{"formula": "cesium tetrabromogallate", "sg": "Pnma", "case": "neutral Ga-site vacancy, 24-atom cell, chemical potentials of the pure elements", "xc": "optB88-vdW", "remark": "doubtful: it includes the strain energy of another functional's geometry", "energy of formation [eV]": 4.90}
{"formula": "LiLuSeS", "sg": "P1", "xc": "DFT-r2SCAN", "atomic volume [Å^3/atom]": 20.8}
{"formula": "Al₄CN₂O", "sg": "I4̄2m", "case": "neutral C-site vacancy, 40-atom supercell", "xc": "AM05", "calculated widest gap in the density of states around E_F [eV]": 1.882, "calculated energy of the lowest unoccupied state relative to the highest occupied state [eV]": 0.000}
{"formula": "MnPtCu₂", "sg": "I4̄m2", "case": "Zn on the Cu site (site 1 of 2), substitution level 1/16", "xc": "DFT-PBEsol", "density of states within about 0.4 eV of the Fermi energy [states/eV per atom]": 0.450, "DOS spin polarization near E_F [%]": 4.11, "cell spin magnetic moment [μB]": 0.145, "maximum local spin moment [μB]": 3.586}
{"formula": "FrNa₂Cu₃P₂", "sg": "R3̄m", "case": "neutral P antisite on the Cu site, 32-atom cell, chemical potentials of the pure elements", "xc": "PET-MAD-S 1.6 (machine-learned potential)", "energy of formation [eV]": 1.16}
{"formula": "Si₉C", "sg": "I4̄", "case": "neutral Si-site vacancy (site 1 of 3), Si-rich limit, 30-atom supercell", "xc": "DFT-PBEsol", "energy of formation [eV]": 3.01}
{"formula": "HfZrSn₂S₈", "sg": "C2/m", "xc": "optB88-vdW", "remark": "doubtful: the gap is so narrow that the bands may be inverted", "electron band mass [m₀]": 0.18}
{"formula": "strontium tungstate", "sg": "C2/c", "case": "Pt on the W site, substitution level 1/4", "xc": "B1WC", "calculated energy of the lowest unoccupied state relative to the highest occupied state [eV]": 1.538, "cell spin magnetic moment [μB]": 2, "maximum local spin moment [μB]": 0.628}